Simulation summary

Task: estimate the PBE+U result for Rb2BaV4O12 (space group P4/mmm).
Answer: formation enthalpy -2.56 eV/atom

Q: What does PET-MAD-S 1.6+D3(BJ) (machine-learned potential) give for CsRbMg2F6 (space group P-6m2)?
A: The formation enthalpy is -3.52 eV/atom.

Q: What does r2SCAN give for Na2Cl3 (space group R-3c)?
A: The formation enthalpy is -1.43 eV/atom.

Q: What does MS2 give for Fe3CoPd2 (space group P3m1) (remark: doubtful: it includes the strain energy of another functional's geometry)?
A: The formation enthalpy is 0.08 eV/atom.

Task: estimate the AM05 result for ZrSiC2 (space group P3m1) (remark: doubtful: it includes the strain energy of another functional's geometry).
Answer: formation enthalpy -0.02 eV/atom

Task: estimate the WC result for Mg2HgSeTe2 (space group P3m1).
Answer: formation enthalpy -0.70 eV/atom

Q: What does LDA give for TiSnS3Te (space group P3m1) (remark: doubtful: it includes the strain energy of another functional's geometry)?
A: The formation enthalpy is -0.81 eV/atom.

Q: What does PBE give for Zr2TiVSi4 (space group Pmmm)?
A: The formation enthalpy is -0.44 eV/atom.

Q: What does PBE give for Cs2PdAs2 (space group Cmcm)?
A: The formation enthalpy is -0.53 eV/atom.

Task: estimate the PBE result for HfNbFe4 (space group F-43m).
Answer: formation enthalpy -0.24 eV/atom

Q: What does r2SCAN give for Cd4N6ICl (space group C2)?
A: The formation enthalpy is 0.39 eV/atom.

Task: estimate the SCAN result for ScTaO4 (space group P21) (remark: doubtful: it includes the strain energy of another functional's geometry).
Answer: formation enthalpy -3.48 eV/atom

Q: What does PBEsol give for W2Re2SeTe7 (space group P3m1) (remark: doubtful: it includes the strain energy of another functional's geometry)?
A: The formation enthalpy is 0.01 eV/atom.

Q: What does PBE give for Ge3HfF10 (space group Pmmm)?
A: The formation enthalpy is -2.40 eV/atom.

Q: What does PET-OMAD-S (machine-learned potential) give for YSc2InN4 (space group I-4m2)?
A: The formation enthalpy is -1.41 eV/atom.

Task: estimate the PET-MAD-S 1.6 (machine-learned potential) result for KLuS2 (space group R-3m).
Answer: formation enthalpy -2.18 eV/atom

Q: What does PBEsol give for BaTe3 (space group P-42_1m)?
A: The formation enthalpy is -0.92 eV/atom.

Task: estimate the PBE result for Cd3PBi (space group Cmme) (remark: doubtful: it includes the strain energy of another functional's geometry).
Answer: formation enthalpy 0.11 eV/atom

Task: estimate the PBEsol result for half-Heusler ScNiSb (space group F-43m) (remark: doubtful).
Answer: formation enthalpy -0.95 eV/atom

Task: estimate the PET-OMAD-S (machine-learned potential) result for Cs5Cl4I (space group P4/mmm).
Answer: formation enthalpy -1.85 eV/atom

Task: estimate the PBE result for InAlSb2 (space group R-3m) (remark: doubtful: it includes the strain energy of another functional's geometry).
Answer: formation enthalpy 0.03 eV/atom

Q: What does PBEsol give for BaFe2TiO6 (space group R3)?
A: The formation enthalpy is -2.13 eV/atom.

Task: estimate the PET-OMat-S+D3(BJ) (machine-learned potential) result for GaInAlN3 (space group C2/m).
Answer: formation enthalpy -0.39 eV/atom

Task: estimate the PBE result for TaMoCN (space group R3m) (remark: doubtful: it includes the strain energy of another functional's geometry).
Answer: formation enthalpy -0.56 eV/atom